Simulation summary

LaBeAl (No. 187); PBE; E_f: -0.1 eV/atom
B33 HfPt; PBE; crystal density: 16.33 g cm⁻³; decomposition energy ΔE_d (compound minus competing phases): -122 meV atom⁻¹; E_coh: 7.09 eV/atom; DOS(E_F): 0.45 per eV per atom
CuZn₂BS₄ (No. 121); PBE; volume per atom: 17 Å³/atom
Gd2YS4 (P4/mmm); r²SCAN; volume per atom: 24 Å³/atom
Ag₃NbSe₃S (No. 160); r2SCAN+rVV10; magnetic moment per atom: 0.0 μB/atom
Rb₂Y₂NF₅ (No. 123); r²SCAN; B_0: 67 GPa
V₄SnC₃ (No. 194); PBE; crystal density: 6.66 g cm⁻³; decomposition energy ΔE_d (compound minus competing phases): 87 meV atom⁻¹; E_coh: 6.43 eV/atom; DOS(E_F): 0.60 per eV per atom
Cs₂MnPdF₆ (No. 225); r2SCAN+rVV10; calculated E_g (direct): 0.96 eV